GGA-PBEsol gives zinc-doped tetragonal ZrO₂ (space group P42/nmc) with Zn on 3.12% of its cation sites and compensating vacancies on 1.56% of its O sites (clamped to the polar phase's (111) plane at -2% biaxial strain, in its own lowest orientation, one quasi-random Zr31ZnO63 cell) (remark: the same calculation in r2SCAN+rVV10 missed its lab check) a ΔE vs. polar Pca21 film of -4.8 meV per formula unit.
r²SCAN predicts that antipolar orthorhombic (Pbca) Hf0.5Zr0.5O2 with Mg on 3.12% of the cation sites and compensating vacancies on 1.56% of the O sites (clamped to the polar phase's (001) plane at +1% biaxial strain, in its own lowest orientation, one quasi-random Zr16Hf15MgO63 cell) (remark: not checked against measurements) has a ΔE vs. polar Pca21 film of -12.8 meV per formula unit.
LDA gives tetragonal (P42/nmc) HfO2 with Ca on 6.25% of the cation sites and compensating vacancies on 3.12% of the O sites (clamped to the polar phase's (111) plane at +2% biaxial strain, in its own lowest orientation, one quasi-random Hf30Ca2O62 cell) (remark: the same calculation in r2SCAN+rVV10 missed its lab check; the tetragonal cell is distorted, and is tetragonal only on average) a ΔE vs. polar Pca21 film of -24.1 meV per formula unit.
LDA predicts that the P21/c monoclinic phase of Hf₀.₅Zr₀.₅O₂ with Mg dopants at 6.25% of cation sites and charge-neutralizing O vacancies at 3.12% of sites (clamped to the polar phase's (111) plane at +2% biaxial strain, in its own lowest orientation, one quasi-random Hf15Zr15Mg2O62 cell) (remark: not checked against measurements) has a ΔE vs. polar Pca21 film of 1.3 meV per formula unit.
r²SCAN+rVV10 gives the antipolar Pbca phase of Hf₀.₅Zr₀.₅O₂ with Sc substituted on 12.5% of the cation sites and 3.12% of the O sites vacant for charge compensation (clamped to the polar phase's (001) plane at -2% biaxial strain, in its own lowest orientation, one quasi-random Hf14Zr14Sc4O62 cell) (remark: not checked against measurements; the polar phase is strongly distorted) a ΔE vs. polar Pca21 film of -38.4 meV per formula unit.
r²SCAN gives the P21/c monoclinic phase of ZrO₂ with Er dopants at 6.25% of cation sites and charge-neutralizing O vacancies at 1.56% of sites (clamped to the polar phase's (001) plane at 0% biaxial strain, in its own lowest orientation, one quasi-random Zr30Er2O63 cell) (remark: not checked against measurements) a ΔE vs. polar Pca21 film of -34.0 meV per formula unit.
r²SCAN gives polar o-ZrO₂ with 6.25% of the cations replaced by Ga and 1.56% of the O sites left vacant as compensation (clamped to the polar phase's (001) plane at -1% biaxial strain, in its own lowest orientation, one quasi-random Zr30Ga2O63 cell) (remark: not checked against measurements) a ΔE vs. polar Pca21 film of 0.0 meV per formula unit.
r²SCAN predicts that polar Pca2₁ HfO₂ with cation-site fractions of 6.25% Y and 6.25% Nb (clamped to the polar phase's (001) plane at -2% biaxial strain, in its own lowest orientation, one quasi-random Hf28Y2Nb2O64 cell) (remark: not checked against measurements) has a ΔE vs. polar Pca21 film of -21.5 meV per formula unit.
r²SCAN predicts that neodymium-doped tetragonal ZrO₂ (space group P42/nmc) with Nd on 6.25% of its cation sites and compensating vacancies on 1.56% of its O sites (clamped to the polar phase's (111) plane at -2% biaxial strain, in its own lowest orientation, one quasi-random Zr30Nd2O63 cell) (remark: the same calculation in r2SCAN+rVV10 missed its lab check) has a ΔE vs. polar Pca21 film of -8.4 meV per formula unit.
LDA gives scandium-doped tetragonal HfO₂ (space group P42/nmc) with Sc on 6.25% of its cation sites and compensating vacancies on 1.56% of its O sites (clamped to the polar phase's (001) plane at 0% biaxial strain, in its own lowest orientation, one quasi-random Hf30Sc2O63 cell) (remark: the same calculation in r2SCAN+rVV10 missed its lab check; the tetragonal cell is distorted, and is tetragonal only on average) a ΔE vs. polar Pca21 film of 48.7 meV per formula unit.
HSE06 on r²SCAN+rVV10 geometries predicts that (La, Ta):ZrO₂, antipolar orthorhombic Pbca, La/(all cations) = 6.25%, Ta/(all cations) = 6.25% (clamped to the polar phase's (001) plane at -2% biaxial strain, in its own lowest orientation, one quasi-random Zr28La2Ta2O64 cell) (remark: not checked against measurements) has a ΔE vs. polar Pca21 film of -32.5 meV per formula unit.
GGA-PBEsol predicts that the antipolar Pbca phase of HfO₂ with Y substituted on 6.25% of the cation sites and 1.56% of the O sites vacant for charge compensation (clamped to the polar phase's (111) plane at -2% biaxial strain, in its own lowest orientation, one quasi-random Hf30Y2O63 cell) (remark: not checked against measurements) has a ΔE vs. polar Pca21 film of -11.6 meV per formula unit.
r²SCAN predicts that antipolar orthorhombic (Pbca) Hf0.5Zr0.5O2 with Sn on 6.25% of the cation sites (clamped to the polar phase's (001) plane at +2% biaxial strain, in its own lowest orientation, one quasi-random Hf15Zr15Sn2O64 cell) (remark: not checked against measurements) has a ΔE vs. polar Pca21 film of -5.7 meV per formula unit.
GGA-PBEsol predicts that polar orthorhombic (Pca21) Hf0.5Zr0.5O2 with Ba on 3.12% of the cation sites and compensating vacancies on 1.56% of the O sites (clamped to the polar phase's (001) plane at 0% biaxial strain, in its own lowest orientation, one quasi-random Zr16Hf15BaO63 cell) (remark: not checked against measurements) has a ΔE vs. polar Pca21 film of 0.0 meV per formula unit.
r²SCAN gives the P21/c monoclinic phase of Hf₀.₅Zr₀.₅O₂ with Er dopants at 6.25% of cation sites and charge-neutralizing O vacancies at 1.56% of sites (clamped to the polar phase's (001) plane at -2% biaxial strain, in its own lowest orientation, one quasi-random Hf15Zr15Er2O63 cell) (remark: not checked against measurements) a ΔE vs. polar Pca21 film of -30.9 meV per formula unit.
r²SCAN predicts that the P21/c monoclinic phase of ZrO₂ with La dopants at 6.25% of cation sites and charge-neutralizing O vacancies at 1.56% of sites (clamped to the polar phase's (001) plane at -1% biaxial strain, in its own lowest orientation, one quasi-random Zr30La2O63 cell) (remark: not checked against measurements) has a ΔE vs. polar Pca21 film of -15.8 meV per formula unit.